{"compound": "AlB3P2As2", "space_group": "P3m1", "system": "(11-20) facet, slab thickness = 5.1 Å", "method": "vdW-DF", "electron affinity [eV]": 5.24}
{"compound": "W3Nb2Ta", "space_group": "P4/mmm", "system": "(101) facet, slab thickness = 12.2 Å", "method": "HSE", "calculated electronic band gap [eV]": 0.00}
{"compound": "SnRh2Y3", "space_group": "P4/mmm", "system": "(101) facet, slab thickness = 9.7 Å", "method": "vdW-DF-cx", "D(E) averaged from about 0.2 eV below to about 0.2 eV above E_F [states/eV per atom]": 0.635}
{"compound": "ZrCaP", "space_group": "P4/nmm", "system": "(001) facet, slab thickness = 7.7 Å", "method": "mBEEF", "remark": "doubtful", "work function [eV]": 2.01}
{"compound": "tetragonal yttrium fluorosulfide", "system": "(100) facet, slab thickness = 20.5 Å", "method": "HSE", "nearest-neighbor distance averaged over all atoms [angstrom]": 2.514, "extent of the slab's atomic coordinates along the surface normal [angstrom]": 20.65, "minimum atomic pair distance r_min [angstrom]": 2.199}
{"compound": "CuMgSi", "space_group": "P31m", "system": "neutral magnesium-on-silicon antisite (next to 3 Cu and 6 Mg), 27-atom cell, chemical potentials of the pure elements", "method": "LAK", "remark": "doubtful: it includes the strain energy of another functional's geometry", "energy of formation [eV]": 0.79}
{"compound": "KHgSe", "system": "(001) film, about 7 Å thick (on the ordered crystal's own axes), with Tl for the outermost K", "method": "GGA-PBEsol", "nearest-neighbor distance averaged over all atoms [angstrom]": 2.911, "distance between the outermost atomic planes [angstrom]": 3.909, "nearest-neighbour separation between a substitutional atom and the host film [angstrom]": 3.207}
{"compound": "Mg2BiAsO6", "space_group": "Cmcm", "system": "Cl substituting for O (4-fold site), 1 in 24", "method": "r²SCAN", "remark": "doubtful: the moment doesn't fit the electron count, so bands are partly filled on this k-mesh", "total spin magnetic moment of the cell [Bohr magnetons]": 0.630, "largest on-site spin moment [Bohr magnetons]": 0.042}